{"formula": "monoclinic HfO2", "sg": "P2_1/c", "case": "Lu atom occupying a Hf lattice site neighboring Li at an interstitial site", "xc": "r2SCAN", "binding energy (positive if they attract) (Lu_Hf(-1) + Li_i(+1) → Lu_Hf–Li_i(0)) [eV]": 0.29}